Simulation summary

According to r²SCAN, V_O–N complex near the a-HfO2/a-In3GaZn2O8 interface (in the amorphous In3GaZn2O8, 0.5 Å away from interface 1) (remark: one site in one model; a lower structure may be missing; the passivant doesn't stay bonded at the defect; includes a wider rearrangement of the stack; not checked against measurements) has a passivation reaction energy (negative if exothermic) exchanging atoms with N2 molecules (Fermi level at mid-gap of amorphous In3GaZn2O8) of 1.34 eV and a passivation reaction energy (negative if exothermic) from NH3, releasing 3/2 H2 (Fermi level at mid-gap of amorphous In3GaZn2O8) of 2.33 eV.

At the HSE level, an O vacancy plus N close to the interface between orthorhombic-phase Hf0.5Zr0.5O2(100) and amorphous Al2O3 (in the amorphous Al2O3, 0.0 Å away from interface 1) (remark: one site in one model; a lower structure may be missing; not checked against measurements) shows a passivation reaction energy (negative if exothermic) exchanging atoms with N2 molecules (Fermi level at mid-gap of orthorhombic Hf0.5Zr0.5O2) of 1.54 eV and a passivation reaction energy (negative if exothermic) from NH3, releasing 3/2 H2 (Fermi level at mid-gap of orthorhombic Hf0.5Zr0.5O2) of 2.66 eV.